Calculated properties

1. a-InGaO (In:Ga = 1:2), O atom (bonded to 2 In and 1 Ga; 3.87 Å from the defect) at an O vacancy (charge 0; the missing O was bonded to 3 Ga; nearest metals Ga at 1.6 Å, Ga at 2.0 Å, Ga at 2.1 Å, In at 3.3 Å and Ga at 3.4 Å): HSE06 on r2SCAN geometries (remark: such values missed their lab check; a learned potential made the glass; includes a lasting rearrangement of the glass; the sign means little, as η is near 1) C_Q(¹⁷O) 4.18 MHz
2. amorphous phase of In-Ga-Zn-O with 1:3:6 cation stoichiometry, O atom (bonded to 1 Ga and 3 Zn at 1.84 to 2.12 Å), pristine, quenched model 7: r2SCAN with semicore states (remark: such values missed their lab check; a learned potential made the glass) C_Q(¹⁷O) -2.24 MHz
3. amorphous phase of In-Ga-Zn-O with 2:3:1 cation stoichiometry, O atom (bonded to 2 Ga and 1 Zn; 3.05 Å from the defect) at an O vacancy holding two H (charge +2; as one H on metal and a hydroxyl; the missing O was bonded to 1 In, 2 Ga and 1 Zn; nearest metals Ga at 1.8 Å, Ga at 2.3 Å, In at 2.4 Å, Zn at 2.8 Å and Ga at 3.4 Å): r2SCAN (remark: such values missed their lab check; a learned potential made the glass; the sign means little, as η is near 1) C_Q(¹⁷O) 4.12 MHz, quadrupolar asymmetry parameter ηQ 0.90
4. amorphous InGaZnO4 of low density (4.75 g/cm³), O atom (bonded to 1 In and 2 Ga; 3.84 Å from the defect) at two interstitial H from a split H2 (charge 0; as one H on metal and a hydroxyl; the metals nearest to either H are Zn at 1.9 Å, In at 1.9 Å, Ga at 2.4 Å, In at 2.5 Å and Zn at 3.2 Å): LAK on r2SCAN geometries (remark: such values missed their lab check; a learned potential made the glass) C_Q(¹⁷O) 3.68 MHz
5. a-InGaO (In:Ga = 1:1), O atom (bonded to 4 In; to 3 In without the defect; 3.20 Å from the defect) at an O vacancy (charge +2; the missing O was bonded to 2 In and 1 Ga; nearest metals In at 1.9 Å, In at 2.3 Å, Ga at 2.6 Å, Ga at 3.1 Å and In at 3.2 Å): r2SCAN (remark: such values missed their lab check; a learned potential made the glass) C_Q(¹⁷O) 3.03 MHz, quadrupolar asymmetry parameter ηQ 0.53
6. amorphous phase of In-Ga-Zn-O with 3:1:2 cation stoichiometry, O atom (bonded to 1 In, 1 Ga and 2 Zn; 3.43 Å from the defect) at an O vacancy holding one H (charge +1; as H on metal; the missing O was bonded to 3 In and 1 Ga; nearest metals Ga at 1.9 Å, In at 2.2 Å, In at 2.3 Å, In at 2.7 Å and Zn at 3.0 Å): LAK on r2SCAN geometries (remark: such values missed their lab check; a learned potential made the glass) C_Q(¹⁷O) -2.48 MHz
7. a-InZnO (In:Zn = 2:1), O atom (bonded to 3 In and 1 Zn at 2.04 to 2.27 Å), pristine, quenched model 8: LAK on r2SCAN geometries (remark: such values missed their lab check; a learned potential made the glass) C_Q(¹⁷O) 2.10 MHz
8. a-InGaO (In:Ga = 3:1), O atom (bonded to 2 In and 1 Ga; 2.24 Å from the defect) at an O vacancy holding one H (charge +1; as H on metal; the missing O was bonded to 3 In and 1 Ga; nearest metals In at 2.0 Å, In at 2.1 Å, Ga at 2.1 Å, In at 2.7 Å and Ga at 3.7 Å): LAK on r2SCAN geometries (remark: such values missed their lab check; a learned potential made the glass) C_Q(¹⁷O) 6.03 MHz
9. a-GaZnO (Ga:Zn = 1:2), O atom (bonded to 2 Ga and 2 Zn at 1.88 to 2.08 Å), pristine, quenched model 6: r2SCAN with semicore states (remark: such values missed their lab check; a learned potential made the glass) C_Q(¹⁷O) -2.23 MHz
10. amorphous phase of In-Ga-Zn-O with 1:4:1 cation stoichiometry, O atom (bonded to 3 Ga; 2.60 Å from the defect) at interstitial H (charge -1; as H on metal; nearest metals Ga at 1.6 Å, Zn at 2.4 Å, Ga at 2.8 Å, Zn at 2.9 Å and Ga at 3.0 Å): r2SCAN (remark: such values missed their lab check; a learned potential made the glass; usually not the lowest form at this charge) C_Q(¹⁷O) 4.55 MHz, quadrupolar asymmetry parameter ηQ 0.40
11. a-InGaO (In:Ga = 1:5), O atom (bonded to 2 In and 2 Ga at 1.91 to 2.33 Å), pristine, quenched model 5: LAK on r2SCAN geometries (remark: such values missed their lab check; a learned potential made the glass) C_Q(¹⁷O) 2.62 MHz
12. a-GaZnO (Ga:Zn = 5:1), O atom (bonded to 2 Ga and 1 Zn; 3.17 Å from the defect) at interstitial H (charge -1; as H on metal; nearest metals Ga at 1.6 Å, Zn at 2.2 Å, Zn at 2.8 Å, Ga at 2.9 Å and Ga at 3.0 Å): LAK on r2SCAN geometries (remark: such values missed their lab check; a learned potential made the glass; usually not the lowest form at this charge) C_Q(¹⁷O) 4.45 MHz
13. amorphous Ga-Zn oxide (Ga:Zn = 1:1), O atom (bonded to 2 Ga and 2 Zn; 3.71 Å from the defect) at an O vacancy holding two H (charge +2; as one H on metal and a hydroxyl; the missing O was bonded to 2 Ga and 1 Zn; nearest metals Zn at 1.7 Å, Ga at 1.8 Å, Ga at 3.0 Å, Ga at 3.1 Å and Ga at 3.6 Å): HSE06 on r2SCAN geometries (remark: such values missed their lab check; a learned potential made the glass; includes a lasting rearrangement of the glass) C_Q(¹⁷O) 2.93 MHz
14. amorphous In-Zn oxide (In:Zn = 1:2), O atom (bonded to 4 Zn; 3.32 Å from the defect) at an O vacancy holding one H (charge -1; as H on metal; the missing O was bonded to 3 Zn; nearest metals Zn at 1.7 Å, Zn at 1.7 Å, Zn at 2.8 Å, Zn at 3.1 Å and In at 3.1 Å): HSE06 on r2SCAN geometries (remark: such values missed their lab check; a learned potential made the glass; it may ionize in a larger cell; metals trap two of the electrons, and in HSE06 such forms are almost never as stable as charge +1; includes a lasting rearrangement of the glass) C_Q(¹⁷O) 2.22 MHz
15. a-GaZnO (Ga:Zn = 1:5), O atom (bonded to 1 Ga and 3 Zn at 1.87 to 2.12 Å), pristine, quenched model 5: LAK on r2SCAN geometries (remark: such values missed their lab check; a learned potential made the glass) C_Q(¹⁷O) -2.88 MHz
16. amorphous In-Ga-Zn oxide (In:Ga:Zn = 1:2:1), O atom (bonded to 1 In, 2 Ga and 1 Zn at 1.90 to 2.39 Å), defect-free, quenched sample 6: r2SCAN with semicore states (remark: such values missed their lab check; a learned potential made the glass) C_Q(¹⁷O) 2.52 MHz
17. amorphous In-Ga-Zn oxide (In:Ga:Zn = 3:1:1), O atom (bonded to 3 In and 1 Zn; 3.46 Å from the defect) at interstitial H (charge -1; as H on metal; nearest metals Zn at 1.6 Å, In at 2.0 Å, In at 2.7 Å, Ga at 3.1 Å and In at 3.4 Å): HSE06 on r2SCAN geometries (remark: such values missed their lab check; a learned potential made the glass; usually not the lowest form at this charge; the sign means little, as η is near 1) C_Q(¹⁷O) 2.40 MHz
18. a-InGaO (In:Ga = 2:1), O atom (bonded to 2 In and 1 Ga; to 3 In and 1 Ga without the defect; 2.85 Å from the defect) at an O vacancy holding one H (charge +1; as H on metal; the missing O was bonded to 1 In and 2 Ga; nearest metals Ga at 1.9 Å, Ga at 2.5 Å, In at 2.6 Å, In at 2.9 Å and Ga at 3.6 Å): LAK on r2SCAN geometries (remark: such values missed their lab check; a learned potential made the glass) C_Q(¹⁷O) 4.42 MHz
19. amorphous phase of In-Ga-Zn-O with 2:1:1 cation stoichiometry, O atom (neighbours Ga at 1.85 Å (which has 3 O), Zn at 1.93 Å (5 O), In at 2.07 Å (5 O); 2.33 Å from the defect) at an O vacancy (charge 0; the missing O was bonded to 1 In and 2 Ga; nearest metals Ga at 1.1 Å, Ga at 1.7 Å, In at 2.6 Å, In at 3.0 Å and Zn at 3.3 Å): r2SCAN (remark: such values missed their lab check; a learned potential made the glass; the sign means little, as η is near 1) C_Q(¹⁷O) -2.26 MHz, quadrupolar asymmetry parameter ηQ 0.92
20. amorphous In-Ga-Zn oxide (In:Ga:Zn = 1:3:2), O atom (bonded to 2 Ga and 1 Zn at 1.84 to 1.98 Å), defect-free, quenched sample 6: r2SCAN with semicore states (remark: such values missed their lab check; a learned potential made the glass) C_Q(¹⁷O) 4.54 MHz
21. amorphous phase of In-Ga-Zn-O with 5:1:6 cation stoichiometry, O atom (bonded to 2 In and 1 Zn; 1.50 Å from the defect) at interstitial H (charge +1; as a hydroxyl; nearest metals In at 2.4 Å, Zn at 2.5 Å, In at 2.6 Å, In at 2.7 Å and In at 3.0 Å): r2SCAN (remark: such values missed their lab check; a learned potential made the glass) C_Q(¹⁷O) 2.36 MHz, quadrupolar asymmetry parameter ηQ 0.21
22. a-GaZnO (Ga:Zn = 2:1), O atom (bonded to 2 Ga and 1 Zn; 3.18 Å from the defect) at an O vacancy (charge 0; the missing O was bonded to 2 Ga and 1 Zn; nearest metals Ga at 1.5 Å, Ga at 1.7 Å, Zn at 2.6 Å, Zn at 3.2 Å and Ga at 3.6 Å): HSE06 on r2SCAN geometries (remark: such values missed their lab check; a learned potential made the glass; the sign means little, as η is near 1) C_Q(¹⁷O) 5.04 MHz
23. a-InZnO (In:Zn = 1:5), O atom (bonded to 1 In and 2 Zn; to 1 In and 3 Zn without the defect; 3.05 Å from the defect) at an O vacancy holding one H (charge +1; as H on metal; the missing O was bonded to 1 In and 3 Zn; nearest metals In at 2.0 Å, Zn at 2.1 Å, Zn at 2.3 Å, Zn at 3.1 Å and Zn at 3.2 Å): r2SCAN (remark: such values missed their lab check; a learned potential made the glass) C_Q(¹⁷O) 5.11 MHz, quadrupolar asymmetry parameter ηQ 0.07
24. amorphous In-Ga-Zn oxide (In:Ga:Zn = 2:1:3), O atom (bonded to 2 In and 1 Ga; 2.74 Å from the defect) at an O vacancy (charge +2; the missing O was bonded to 2 In and 1 Zn; nearest metals Zn at 2.4 Å, Zn at 2.6 Å, In at 2.7 Å, In at 3.0 Å and In at 3.1 Å): HSE06 on r2SCAN geometries (remark: such values missed their lab check; a learned potential made the glass; the sign means little, as η is near 1) C_Q(¹⁷O) 5.16 MHz
25. a-InZnO (In:Zn = 1:1), O atom (bonded to 2 In and 2 Zn; to 1 In and 3 Zn without the defect; 2.38 Å from the defect) at interstitial H (charge -1; as H on metal; nearest metals Zn at 1.6 Å, In at 2.0 Å, Zn at 2.4 Å, Zn at 2.7 Å and Zn at 3.1 Å): LAK on r2SCAN geometries (remark: such values missed their lab check; a learned potential made the glass; usually not the lowest form at this charge; includes a lasting rearrangement of the glass) C_Q(¹⁷O) -2.42 MHz
26. Ga₂O₃ in the amorphous state, O atom (bonded to 3 Ga; 2.85 Å from the defect) at interstitial H (charge +1; as a hydroxyl; nearest metals Ga at 2.3 Å, Ga at 2.3 Å, Ga at 2.5 Å, Ga at 2.5 Å and Ga at 3.1 Å): HSE06 on r2SCAN geometries (remark: such values missed their lab check; a learned potential made the glass) C_Q(¹⁷O) -4.30 MHz
27. amorphous In-Zn oxide (In:Zn = 1:3), O atom (bonded to 4 Zn at 1.95 to 2.02 Å), defect-free, quenched sample 5: r2SCAN with semicore states (remark: such values missed their lab check; a learned potential made the glass) C_Q(¹⁷O) -2.32 MHz
28. amorphous phase of In-Ga-Zn-O with 1:1:2 cation stoichiometry, O atom (bonded to 1 In, 1 Ga and 2 Zn; 3.88 Å from the defect) at an O vacancy holding one H (charge +1; as H on metal; the missing O was bonded to 2 Ga and 1 Zn; nearest metals Ga at 1.8 Å, Zn at 2.2 Å, Ga at 2.9 Å, Zn at 3.1 Å and Zn at 3.2 Å): HSE06 on r2SCAN geometries (remark: such values missed their lab check; a learned potential made the glass; includes a lasting rearrangement of the glass) C_Q(¹⁷O) 5.24 MHz
29. a-InZnO (In:Zn = 5:1), O atom (bonded to 3 In and 1 Zn; to 2 In and 1 Zn without the defect; 3.45 Å from the defect) at an O vacancy (charge +2; the missing O was bonded to 4 In; nearest metals In at 2.4 Å, In at 2.4 Å, In at 2.6 Å, In at 2.7 Å and In at 3.6 Å): r2SCAN (remark: such values missed their lab check; a learned potential made the glass) C_Q(¹⁷O) 5.15 MHz, quadrupolar asymmetry parameter ηQ 0.44
30. amorphous phase of In-Ga-Zn-O with 4:1:1 cation stoichiometry, O atom (bonded to 2 In and 1 Zn at 1.93 to 2.10 Å), pristine, quenched model 7: LAK on r2SCAN geometries (remark: such values missed their lab check; a learned potential made the glass) C_Q(¹⁷O) 4.38 MHz
31. amorphous In-Ga-Zn oxide (In:Ga:Zn = 3:2:1), O atom (bonded to 3 In and 1 Zn; 3.53 Å from the defect) at an O vacancy (charge +2; the missing O was bonded to 1 In, 1 Ga and 2 Zn; nearest metals Ga at 2.3 Å, Zn at 2.3 Å, Zn at 2.5 Å, In at 2.6 Å and Zn at 3.1 Å): HSE06 on r2SCAN geometries (remark: such values missed their lab check; a learned potential made the glass) C_Q(¹⁷O) -3.45 MHz
32. amorphous In-Ga-Zn oxide (In:Ga:Zn = 10:1:1), O atom (bonded to 3 In and 1 Ga; 2.52 Å from the defect) at an O vacancy holding two H (charge 0; as two H on metals; the missing O was bonded to 2 In and 1 Ga; nearest metals In at 1.8 Å, In at 2.1 Å, Ga at 2.9 Å, In at 3.2 Å and In at 3.5 Å): r2SCAN (remark: such values missed their lab check; a learned potential made the glass) C_Q(¹⁷O) -3.20 MHz, quadrupolar asymmetry parameter ηQ 0.45